{"compound": "SnGeSiC7", "space_group": "Cm", "method": "rMS-RPBEl", "remark": "doubtful: it includes the strain energy of another functional's geometry", "ΔH_mix relative to SnGeSi8 (Cm) and SnGeC8 (Cm) [meV atom⁻¹]": -111.9}